Computed values

- Y3Sc2Ge3 [P63/mcm]: r²SCAN cell volume per atom 23.0 Å3/atom
- Rb2Tl4O7 [P-31m]: r2SCAN + SOC bandgap (r2SCAN, SOC included) 0.36 eV